r2SCAN predicts that chalcopyrite-type LiPN2 has an incompressibility of 145 GPa. r2SCAN predicts that TiNiIr [P63/mmc] has an incompressibility of 251 GPa. r2SCAN predicts that SrAcZn2 [Fm-3m, cubic] has an incompressibility of 37 GPa. r2SCAN predicts that CaYSi2 [Pmma] has an incompressibility of 74 GPa. r2SCAN+rVV10 gives BaZn2Sb2 [Pnma, orthorhombic] an incompressibility of 48 GPa. r2SCAN+rVV10 gives Ca2Pd4Al3 [Cmce] an incompressibility of 104 GPa. r2SCAN+rVV10 predicts that SrPbSe2 [P4/mmm, tetragonal] has an incompressibility of 50 GPa. r2SCAN+rVV10 predicts that MgIn2GeN4 [Pmn21] has an incompressibility of 152 GPa. r2SCAN predicts that Cd2Ir2O7 [Fd-3m, cubic] has an incompressibility of 191 GPa. r2SCAN gives VFe4Co [P4/mmm, tetragonal] an incompressibility of 166 GPa. r2SCAN predicts that Ca5Ir [Pnma, orthorhombic] has an incompressibility of 25 GPa. r2SCAN predicts that Cu2CdGeTe2S2 [C2, monoclinic] has an incompressibility of 62 GPa.